Q: What does rev-vdW-DF2//r2SCAN+rVV10 give for initially bare α-quartz SiO2(0001), closed by siloxane bridges, after replacing 7.0 O per nm² by S (1.44 nm² cell)?
A: The vacuum level shift relative to the unmodified surface, referenced to the electrostatic potential deep in the slab is -0.04 eV.

Task: estimate the r2SCAN ΔSCF on r2SCAN+rVV10 geometries result for a surface Ir atom (bonded to 9 Ir, and to C of the adsorbate; 1.2 Å below the adsorbate-free surface's top heavy atom; one of 2 alike) beside intact adsorbed C2H2 on Ir(111), with a quarter layer of O in fcc hollows (2×2) (coverage 0.98 per nm²) (remark: a bond of the surface opens).
Answer: Ir 4f7/2 core-level binding energy relative to E$_{F}$ (calibrated against one experimental peak) 60.42 eV, XPS chemical shift of Ir 4f7/2 from the substrate component -0.39 eV, initial-state term of ΔE$_{B}$(Ir 4f7/2) relative to the substrate line -0.47 eV and final-state component of the Ir 4f7/2 CLS (referenced to the substrate line) 0.08 eV

Q: What does optB88-vdW//rev-vdW-DF2 give for atomic Al adsorbed on Al/Cu-terminated θ-CuAl2(101) (remark: the same calculation in rev-vdW-DF2 missed its lab check)?
A: The formation energy relative to Al(s) is 0.02 eV.

Q: What does PBEsol on HSE06 geometries give for a defect pair of a Ga dopant on an Al site and an Y dopant on an Al site in corundum (Al$_{2}$O$_{3}$) (charge +1, spin 1/2, about C1 symmetry, nucleus: Y with 8 O at 2.07 to 3.07 Å, part of the defect, 4.24 Å from the atom with the most spin)?
A: The atomic spin population (Voronoi partitioning) is 0.007 electrons.

Q: What does rev-vdW-DF2 give for an ordered monolayer of the carboxylic acid C12H25NO2 (R-COOH → RCOO* + ½ H2, R = 11-aminoundecyl) on pristine (111) facet of Au (5.49 molecules per square nanometre, with 2 in the computational cell) (remark: without the herringbone reconstruction)?
A: The number of gauche torsions along the tails, N$_{g}$ is 0 per cell, the ⟨N$_{bonds}$⟩ (molecule–surface) is 2 per molecule and the average adsorbate–substrate bond length d(O–Au) is 2.23 Å.

Q: What does r2SCAN+rVV10 give for the reaction Sc(NMe2)* + F* + HNMe2(g) → Sc(NMe2)2* + HF(g) at a top Sc atom (originally bonded to 6 F) on ScF3(100) at its sixfold site (1.62 nm² cell) (remark: not checked against measurements; a state may be metastable)?
A: The energy of reaction for ligand uptake is 1.34 eV.

Q: What does ωB97M-V//ωB97X-D3(BJ) give for the reactant complex of the gas-phase ligand exchange Ti(CH3CH(CH3)O)4 + SiH2Cl2 → Ti(CH3CH(CH3)O)3Cl + SiH2ClOCH(CH3)2 (spin multiplicity 1) (remark: not checked against measurements)?
A: The relative enthalpy ΔH at 298 K (isolated reactants taken as zero) is -30.1 kJ/mol.

Task: estimate the RPBE//rev-vdW-DF2 result for the reaction SiI4* → SiI3* + I* on Si/Ti-terminated Ti5Si3(0001) (remark: the program warned about an electronic state; an earlier saddle may be higher; it probably has a faster way to split; no saddle, and the path may rise further).
Answer: proposed-path barrier height above the adsorbed initial state 0.00 eV and E$_{a}$,app along the proposed path (gas-phase reactant as reference) -0.86 eV